Simulation summary

compound	symmetry	case	method	remark	static dielectric constant
CsSe3Si	P-1, no. 2	-	DFT-r2SCAN	-	8
CaF6Zr	R-3, no. 148	in the CaTiF6 lattice	DFT-r2SCAN	-	6
ordered MgS0.2Se0.8	R3m, no. 160	-	DFT-PBEsol	-	7
CFO3RbSr	P-6m2, no. 187	-	r²SCAN+D3(BJ)-ATM	-	7
CsLiS	P-6m2, no. 187	-	DFT-PBEsol	-	9
NaAg3HfS4	P-43m	-	DFT-r2SCAN	-	7
monoclinic Mo2O8Zr	C2/c, no. 15	-0.8% strain applied along the [010] axis	DFT-r2SCAN	-	14
CsNa2NbO4	I-42m, no. 121	-2% (001) biaxial strain	BLYP+D3(BJ)	-	6
SnNb2O6	C2/c	-3% biaxial strain in the (001) plane	DFT-r2SCAN	-	75
CaO6SZn2	R-3, no. 148	-	DFT-r2SCAN	-	12
InAl4P5	Imm2	-	DFT-PBEsol	-	11
ordered KSe0.5S0.5	P63mc, no. 186	-	DFT-r2SCAN	-	6
NaH3N3C3O3Cl	R3m, no. 160	-2.25% equibiaxial strain in (0001), other strain components zero	DFT-r2SCAN	-	4
ordered Rb0.5Na0.5HI2	I222, no. 23	-	DFT-PBEsol	-	8
Cs2CdS2	Ibam	+0.8% biaxial strain in the (010) plane	DFT-PBEsol	-	10
ordered BeCd0.5Zn1.5Te3	P3m1, no. 156	+1.5% shear, axes [1-100] and [11-20]	DFT-r2SCAN	-	10
ordered Hf0.5Zr1.5N2Se	Cm, no. 8	-	DFT-PBEsol	-	25
AcAgOSe	P4/nmm, no. 129	+1% (110) biaxial strain	DFT-r2SCAN	-	21
CCuNSe	P63mc, no. 186	in the CuCNS lattice	r²SCAN+D3(BJ)	-	6
BaRaTe6	P-4, no. 81	-	DFT-PBEsol	doubtful	53
AuScS2	R-3m	-	DFT-PBEsol	-	14
ordered ZnS0.5Se0.25Te0.25	I-4, no. 82	-	DFT-PBEsol	-	10
O7Sr2V2	C2/m, no. 12	-	r²SCAN+D3(BJ)	-	8
ordered Sc0.8In0.2N	I4/m, no. 87	-	DFT-PBEsol	-	43